We ran r2SCAN+rVV10 on Zn2Sn5As8 (P-42m) and found that its total magnetic moment per atom is 0.0 Bohr magnetons per atom.
We ran r2SCAN on KBiTi2O6 (P4mm) and found that its total magnetic moment per atom is 0.0 Bohr magnetons per atom.
We ran r2SCAN on Zr2Nb3C4O (R-3m) and found that its total magnetic moment per atom is 0.0 Bohr magnetons per atom.
We ran r2SCAN+U on Ni2CrVO6 (R3) and found that its total magnetic moment per atom is 0.1 Bohr magnetons per atom.
When CdI2-type germanium diiodide is calculated with r2SCAN+rVV10, the total magnetic moment per atom is 0.0 Bohr magnetons per atom.
When BaGeO3 (P212121) is calculated with r2SCAN, the total magnetic moment per atom is 0.0 Bohr magnetons per atom.
When clinopyroxene CaMnSi2O6 is calculated with r2SCAN+U, the total magnetic moment per atom is 0.0 Bohr magnetons per atom.
When ScMg8N2 (P-3m1) is calculated with r2SCAN, the total magnetic moment per atom is 0.0 Bohr magnetons per atom.
We ran r2SCANh on VWO4 (P2/c) and found that its total magnetic moment per atom is 0.0 Bohr magnetons per atom.
We ran r2SCAN on Mg2AgB3 (R-3m) and found that its total magnetic moment per atom is 0.0 Bohr magnetons per atom.
When kyanite (Al2SiO5) is calculated with PBE0, the total magnetic moment per atom is 0.0 Bohr magnetons per atom.
We ran r2SCAN on Ti3WC4 (P6_3/mmc) and found that its total magnetic moment per atom is 0.0 Bohr magnetons per atom.
We ran r2SCAN on HfTaCo (P4/mbm) and found that its total magnetic moment per atom is 0.0 Bohr magnetons per atom.
We ran PBEsol on CaMg2 (Fd-3m) and found that its total magnetic moment per atom is 0.0 Bohr magnetons per atom.
When K2TaSbO6 (P4/mmm) is calculated with r2SCAN, the total magnetic moment per atom is 0.0 Bohr magnetons per atom.
We ran r2SCAN on TmCuO2 (R-3m) (remark: 4f moments left out) and found that its total magnetic moment per atom is 0.0 Bohr magnetons per atom.
We ran r2SCAN+rVV10 on MoReS3Cl (P-1) and found that its total magnetic moment per atom is 0.0 Bohr magnetons per atom.
When Rb2AuPO4 (Cc) is calculated with r2SCAN, the total magnetic moment per atom is 0.0 Bohr magnetons per atom.
When Hf2Sb3 (P4/nmm) is calculated with r2SCAN+rVV10, the total magnetic moment per atom is 0.0 Bohr magnetons per atom.
When cristobalite-type boron phosphate (I-4) is calculated with r2SCAN, the total magnetic moment per atom is 0.0 Bohr magnetons per atom.
When Hg3WO4 (C2/c) is calculated with r2SCAN+U, the total magnetic moment per atom is 0.0 Bohr magnetons per atom.
When OsIr7Al8 (Pm-3m) is calculated with PBEsol, the total magnetic moment per atom is 0.0 Bohr magnetons per atom.
We ran HSE06+D3 on Hf2Se3S3 (Pm) and found that its total magnetic moment per atom is 0.0 Bohr magnetons per atom.
When Nb2SiTe4 (P2_1/c) is calculated with r2SCAN+rVV10, the total magnetic moment per atom is 0.0 Bohr magnetons per atom.